[DFT (r2SCAN)] Si3CSe8 [C2, No. 5]: transverse wave speed c_T in a polycrystalline solid = 1.628 km/s, Θ_D (elastic) = 175.3 K
[PET-MAD-S 1.6 (machine-learned potential)] Ga2ZnPo4 [Fmm2, No. 42]: ΔE relative to the I-4 configuration = 2.235 meV/atom